Calculated properties

| formula | case | method | remark | indium-115 quadrupolar coupling C_Q [MHz] |
|---|---|---|---|---|
| low-density a-InGaZnO4 (ρ = 5.24 g/cm³) | In atom (bonded to 5 O; to 6 O without the defect; 3.89 Å from the defect) at interstitial H (charge -1; as H on metal; nearest metals Ga at 1.6 Å, In at 2.0 Å, Ga at 2.9 Å, Ga at 3.1 Å and Ga at 3.1 Å) | HSE06 on r2SCAN geometries | such values missed their lab check, which had only other elements; a learned potential made the glass; usually not the lowest form at this charge | -266 |